Calculated properties

With r2SCAN meta-GGA, we obtain for Y$_{6}$GeP$_{2}$Se$_{3}$ (C2/m) a computed VBM–CBM gap of 0.00 eV.
With HSE06 hybrid DFT, we obtain for Cs3Ag2BaCl9 (P-3m1) a computed VBM–CBM gap of 0.00 eV.
With r2SCAN meta-GGA, we obtain for ReTb$_{3}$B$_{7}$ (Cmcm) (remark: 4f levels left out) a computed VBM–CBM gap of 0.00 eV.
Calculations on Cd$_{2}$BiHoO$_{6}$ (R3) with HSE06 hybrid DFT (remark: 4f levels left out) yield a computed VBM–CBM gap of 2.53 eV.
With HSE06 hybrid DFT, we obtain for LiTiCO$_{7}$P (P2$_{1}$) a computed VBM–CBM gap of 4.72 eV.
Calculations on GdSbTe (P4/nmm) with HSE06 hybrid DFT yield a computed VBM–CBM gap of 0.00 eV.
Calculations on Zr$_{2}$ScBa$_{3}$O$_{9}$ (P$\bar{3}$m1) with HSE06 hybrid DFT yield a computed VBM–CBM gap of 0.00 eV.
Calculations on MnRb$_{2}$Br$_{3}$Cl (Ama2) with HSE06 hybrid DFT yield a computed VBM–CBM gap of 4.87 eV.